First-principles data

GFN1-xTB (tight binding) gives GaAl4As5 (I-4m2) a bulk modulus K of 65 GPa.
SevenNet-l3i5 (machine-learned potential) gives InScO₂ (R3̄m) a lowest zone-centre optic mode frequency (negative when imaginary) of 95.49 cm^-1.
GGA-PBEsol gives beta1-Cu₃Al ((111) plane strained biaxially by -1%) a DOS within ~0.2 eV of E_F of 0.263 states/eV per atom, an average Fermi velocity of 11.76 10⁵ m/s, a ΔE vs. the undeformed cell of 2.663 meV atom⁻¹ and a ⟨σ_∥⟩ (tension positive) of -3.650 GPa.
HSEsol+SOC predicts that CuAlSeTe (I212121) has a calculated band gap of 1.65 eV.
PET-OMat-S (machine-learned potential) gives Hf3Al4B2 (R32) (remark: doubtful: the cell and its end members may not have kept one structure) an E_mix (ref. HfB₂ and HfAl₂, both P6/mmm) of 354.4 meV atom⁻¹.
DFT-LDA predicts that Ca2AuB (R3m) has a DOS within ~0.2 eV of E_F of 0.691 states/eV per atom, an average Fermi velocity of 3.779 10⁵ m/s, a direction-averaged Drude plasma frequency of 3.864 eV, a basal-plane Drude plasma energy ħω_p of 4.457 eV, a c-axis Drude plasma frequency of 2.248 eV and a ρ_0λ averaged over transport directions of 19.05 10⁻¹⁶ Ω m².
r2SCAN meta-GGA gives stannite Ag₂CoSnS₄ ((100) plane strained biaxially by +1.6%) a maximum phonon frequency at Γ (simulation cell) of 342.8 cm^-1, a highest spin moment of any atom of 2.378 μB, a ΔE vs. the undeformed cell of 1.676 meV atom⁻¹ and a ⟨σ_∥⟩ (tension positive) of 0.741 GPa.
r²SCAN+SOC predicts that Hf₂ZrTa₃Cu₂ (I4mm) has a heat of formation of 0.11 eV atom⁻¹.
r²SCAN+D3(BJ) gives AsSCl (P6₃mc) a heat of formation of -0.43 eV atom⁻¹.
optB88-vdW predicts that PbB₂GeO₆ (R3̄) has a V/N of 11.2 Å3/atom.
WC predicts that Na₂In₄I₃Cl₃ (C2) (remark: doubtful: it includes the strain energy of another functional's geometry) has a heat of formation of -0.97 eV atom⁻¹.
GGA-PBEsol predicts that Cu₅Pb (R32) (remark: without LO-TO splitting) has a highest phonon wavenumber at q = 0 (without LO–TO splitting) of 213 cm^-1.